First-principles data

Task: estimate the r²SCAN result for W-doped Σ9 (221)[1-10] symmetric tilt grain boundary of fcc Cu (solute coverage of one atom per 0.77 nm²) (remark: not checked against measurements).
Answer: free-surface segregation energy from a substitutional site in bulk Cu (negative if bound) (solute at its most stable site on either fracture surface) -0.20 eV

Q: What does r²SCAN give for Zr at the Cu(111)/TaN(0001) coincidence interface with Ta-terminated WC-type TaN (solute coverage 1 atom per 0.66 nm², 4:3 coincidence cell, 30° rotation, TaN strained -0.6% and -0.6%) (remark: not checked against measurements; an idealized interface, with no sites tried inside the TaN; the host has moments that may be an artifact; the conductor would break within itself first)?
A: The free-surface segregation energy from a substitutional site in bulk Cu (negative if bound) (solute on the Cu fracture surface) is -0.37 eV.